Calculated properties

(110)-oriented Cr$_3$Si$_4$ surface (I4/mmm), 6.4 Å thick film by HSE06 (remark: doubtful: it includes the strain energy of another functional's geometry) => surface energy per unit area 2.09 J/m^2
ordered In$_{0.25}$Ga$_{0.75}$N (Pmm2), neutral V$_\text{N}$ (next to 2 Ga and 2 In), 32-atom supercell by optB88-vdW (remark: doubtful) => total spin moment m$_s$ of the cell 0.000 μ_B, maximum spin magnetic moment on a single atom 0.000 μ_B
ordered Hf$_{0.25}$Zr$_{0.75}$Se$_2$ (R$\bar{3}$m), sheet, 1 monolayer by r2SCAN+D3(BJ) => EA 5.12 eV
TaAsSe (Immm) by PBEsol => calculated energy band gap 0.00 eV
Mg5Au3 (I4/mcm) by r2SCAN => heat of formation -0.54 eV/atom
NiCu$_2$Sn$_4$ (C2/m) by MACE-MPA-0 (machine-learned potential) => mean atomic volume 19.5 Å3/atom
(110)-oriented TiTaMo$_2$ surface (P4mm), 8.9 Å thick film by mBEEF => E$_{vac}$ − E$_F$ 4.52 eV
PdTeI2 (P21/m), sheet, 2 layers by HSE06+D3(BJ) => calculated direct band gap 0.864 eV